First-principles data

According to MACE-MPA-0 (machine-learned potential), monoclinic In2Ag6Cu3 (space group C2/m, monoclinic) (remark: without LO-TO splitting) has a top zone-centre optical mode of 155 cm-1.